transition-state theory on optB88-vdW//r2SCAN+rVV10 (no better than guessing on published processes) run on clean W(110) vs. a-Si₃N₄, σ(NH₂) = 4.3 nm⁻², σ(NH) = 4.3 nm⁻², initial uptake of Mo(CO)6 after the inhibitor acetic acid (100 Pa; a layer with a one-molecule gap in each cell wherever it stays), precursor partial pressure 10 Pa (remark: r2SCAN+rVV10 missed its lab check on sticking probabilities; first steps on ideal surfaces, not a film's selectivity; one patch of a glass that a learned potential made; the slab has a lower form; this approach missed its lab check on selectivity; uptake on W(110) may be too low) finished: log10 of the uptake rate on W(110) over that on Si3N4 (150 °C) = -15.4, log10 of the uptake rate on W(110) over that on Si3N4 (250 °C) = -13.0, log10 of the uptake rate on W(110) over that on Si3N4 (350 °C) = -11.4